Computed values

compound; space group; case; functional; remark; result
monoclinic KO3Cl; -; neutral potassium vacancy, 40-atom cell; PBEsol+D3; -; "net magnetic moment of the simulation cell (spin only) 0.994 μ_B; largest on-site spin moment 0.065 μ_B"
InAlO3; R32, no. 155; nitrogen-for-oxygen substitution (next to 2 Al and 2 In), 1 in 24; GGA-PBEsol; -; "net magnetic moment of the simulation cell (spin only) 1 μ_B; largest on-site spin moment 0.521 μ_B"
HfZrGe2O8; I-4, no. 82; neutral germanium vacancy (site 2 of 2), 24-atom cell; GGA-PBE; -; "net magnetic moment of the simulation cell (spin only) 4 μ_B; largest on-site spin moment 0.724 μ_B"
MgCdGa2Al2O8; Imm2, no. 44; neutral magnesium-on-aluminum antisite, 28-atom cell; WC; -; "net magnetic moment of the simulation cell (spin only) 1 μ_B; largest on-site spin moment 0.133 μ_B"
Mg2Pd3O8; P63mc, no. 186; neutral magnesium vacancy (6-fold site), 26-atom cell; GGA-PBEsol; -; "net magnetic moment of the simulation cell (spin only) 2 μ_B; largest on-site spin moment 0.164 μ_B"
Ga4Se3S; P3m1, no. 156; neutral gallium vacancy (site 3 of 4), 32-atom cell; LDA; doubtful; "net magnetic moment of the simulation cell (spin only) 0.009 μ_B; largest on-site spin moment 0.001 μ_B"
GeSi2N4; Imma; In substituting for Ge, 1 in 4; HSE06; doubtful; "net magnetic moment of the simulation cell (spin only) 0.487 μ_B; largest on-site spin moment 0.054 μ_B"
Ga4PAs2Sb; I-4, no. 82; tin-for-antimony substitution, 1 in 4; LDA; doubtful; "net magnetic moment of the simulation cell (spin only) 0.000 μ_B; largest on-site spin moment 0.000 μ_B"
AlSb; P3m1; Pb substituting for Al, 1 in 18; GGA-PBEsol; doubtful; "net magnetic moment of the simulation cell (spin only) 0.494 μ_B; largest on-site spin moment 0.037 μ_B"
rhodochrosite (manganous carbonate); R-3c, no. 167; gallium-for-manganese substitution, 1 in 8; LDA; -; "net magnetic moment of the simulation cell (spin only) 4 μ_B; largest on-site spin moment 4.750 μ_B"
Ge3Si3N8; R-3m; neutral Si vacancy, 28-atom cell; LDA; doubtful; "net magnetic moment of the simulation cell (spin only) 0.005 μ_B; largest on-site spin moment 0.001 μ_B"
MgZnHf2O6; R3, no. 146; neutral hafnium vacancy (site 1 of 2), 40-atom cell; MS2; -; "net magnetic moment of the simulation cell (spin only) 4 μ_B; largest on-site spin moment 0.604 μ_B"
Cu2InGaO4; P-3m1, no. 164; neutral copper vacancy, 32-atom cell; PBE+D3(BJ); -; "net magnetic moment of the simulation cell (spin only) 1 μ_B; largest on-site spin moment 0.139 μ_B"
VNbO4; I41md, no. 109; neutral vanadium-on-niobium antisite, 36-atom cell; HSE06; -; "net magnetic moment of the simulation cell (spin only) 12 μ_B; largest on-site spin moment 1.509 μ_B"
cubic perovskite caesium calcium fluoride; Pm-3m, no. 221; neutral cesium vacancy, 35-atom cell; GGA-PBEsol; -; "net magnetic moment of the simulation cell (spin only) 0.999 μ_B; largest on-site spin moment 0.050 μ_B"
BeZnSe2; P3m1, no. 156; bromine-for-selenium substitution (next to 3 Be and 1 Zn), 1 in 18; HSE06; doubtful; net magnetic moment of the simulation cell (spin only) 1 μ_B